Simulation summary

When Ga2Ti6N (P4/mmm, tetragonal) is calculated with r²SCAN+SOC, the density of states N(E) averaged over approximately EF ± 0.4 eV is 0.996 states/eV per atom.

When In(Rh)⁰ in In4Rh (P2/m, monoclinic) (30-atom cell) is calculated with hybrid DFT (HSE06), the density of states N(E) averaged over approximately EF ± 0.4 eV is 0.410 states/eV per atom.

We ran hybrid DFT (HSE06) on Al5Ni2 (C2/c, monoclinic) and found that its density of states N(E) averaged over approximately EF ± 0.4 eV is 0.237 states/eV per atom.

We ran BEEF-vdW on CaCuO2 (P4/mmm) and found that its density of states N(E) averaged over approximately EF ± 0.4 eV is 0.203 states/eV per atom.

We ran hybrid DFT (HSE06) on W3P2N (R32, rhombohedral) and found that its density of states N(E) averaged over approximately EF ± 0.4 eV is 0.427 states/eV per atom.

We ran hybrid DFT (HSE06) on v(V)⁰ in VIn2MgO6 (R3, rhombohedral) (40-atom cell) and found that its density of states N(E) averaged over approximately EF ± 0.4 eV is 0.089 states/eV per atom, its spin polarization near EF is -89.18 %, its net spin magnetic moment per cell is 1 Bohr magnetons and its largest local magnetic moment (spin contribution) is 0.282 Bohr magnetons.

When Mn6GeGa (Amm2, orthorhombic) is calculated with DFT (PBEsol), the density of states N(E) averaged over approximately EF ± 0.4 eV is 1.179 states/eV per atom, the spin polarization near EF is 31.91 % and the largest local magnetic moment (spin contribution) is 1.616 Bohr magnetons.

When V(Pd)⁰ (site 3 of 5) in Ag3Pd12Rh (P4/mmm, tetragonal) (32-atom cell) is calculated with DFT (r2SCAN) (remark: doubtful), the density of states N(E) averaged over approximately EF ± 0.4 eV is 0.986 states/eV per atom, the spin polarization near EF is -27.86 % and the net spin magnetic moment per cell is 9.166 Bohr magnetons.

When Zn(Hg) in HgPd5P (P4/mmm, tetragonal) (1 in 4) is calculated with vdW-DF3-opt1, the density of states N(E) averaged over approximately EF ± 0.4 eV is 0.431 states/eV per atom.

When V(N)⁰ (next to 5 Ti and 1 Zr) in Ti3ZrN2 (Amm2, orthorhombic) (24-atom cell) is calculated with hybrid DFT (HSE06), the density of states N(E) averaged over approximately EF ± 0.4 eV is 0.414 states/eV per atom.

We ran r²SCAN+SOC on Zr2MoGe2 (P4/mbm) and found that its density of states N(E) averaged over approximately EF ± 0.4 eV is 0.345 states/eV per atom.

We ran AM05 on Ag5BiTe6 (C2/m) and found that its density of states N(E) averaged over approximately EF ± 0.4 eV is 0.516 states/eV per atom.

We ran AM05 on a neutral Ge vacancy (site 1 of 6) in Ge6SiC (P1) (32-atom cell) and found that its density of states N(E) averaged over approximately EF ± 0.4 eV is 0.210 states/eV per atom.

We ran HSE03 on a neutral Sr interstitial in SrPd4Si (Pmma) (24-atom cell) and found that its density of states N(E) averaged over approximately EF ± 0.4 eV is 0.336 states/eV per atom.

We ran hybrid DFT (HSE06) on Zn(Pt) in PtTe (R-3m, rhombohedral) (1 in 14) and found that its density of states N(E) averaged over approximately EF ± 0.4 eV is 0.370 states/eV per atom.

We ran DFT (PBEsol) on SnScBa2O6 (Fm-3m, cubic) and found that its density of states N(E) averaged over approximately EF ± 0.4 eV is 0.710 states/eV per atom.